With DFT-PBE, we obtain for BaSrHfZrO6 (space group Pmmm) an average distance between Sr and its 12 nearest neighbours of 2.949 Å.
Calculations on Mg2ZnO3 (space group Cc) with DFT-PBEsol yield a length of lattice vector a of 9.794 Å, a b-axis length of 5.655 Å and a c lattice constant of 6.099 Å.
With DFT-r2SCAN, we obtain for zinc blende CdS (110) (space group F-43m) (6.2 Å thick) a VBM depth below vacuum of 6.10 eV. When CdS (phase not stated) is measured, the ionisation energy is 6.7 eV (single crystal, (110) face, 1x1 surface).
Calculations on AlCu (10-10) (space group R-3m) (5.6 Å thick) with DFT-PBEsol (remark: doubtful: it includes the strain energy of another functional's geometry) yield a surface energy per unit area of 1.44 J m⁻².
With HSE06@PBE, we obtain for AlBN2 (010) (space group Cm) (4.0 Å thick) an electron affinity (EA) of 3.24 eV.
Calculations on Ag4SeTe (010) (space group Pc) (4.3 Å thick) with SCAN (remark: doubtful: it includes the strain energy of another functional's geometry) yield a surface energy per unit area of 0.33 J m⁻².
Calculations on BaSrRuO4 (space group I4mm) with DFT-PBEsol yield a length of lattice vector a of 3.887 Å, a c lattice constant of 13.06 Å, a volumetric mass density of 6.565 g/cc, an average nearest-neighbor distance ⟨dNN⟩ of 2.153 Å and a closest atom–atom distance of 1.945 Å.
Calculations on the (11-20) surface of GaAlBAs3 (space group P3m1) (5.8 Å film) with HSE06@PBE yield a theoretical direct gap Eg,dir of 0.925 eV.
With DFT-PBEsol, we obtain for HfGeZrTiO8 (space group I-4) an E_form of -3.06 eV atom⁻¹.
Calculations on PdSeO3 (space group P21/m) with SevenNet-0 (machine-learned potential) (remark: doubtful: it includes the strain energy of another functional's geometry) yield an E_form of -0.64 eV atom⁻¹.
With DFT-r2SCAN, we obtain for the neutral N self-interstitial (N_i) in Na3BN2 (space group P21/c) (relative to the pure elements, supercell of 24 atoms) an E_f of 2.40 eV.
Calculations on IrSbS (100) (space group Pmn21) (3.8 Å thick) with PET-MAD-S 1.6 (machine-learned potential) yield a surface energy per unit area of 1.04 J m⁻².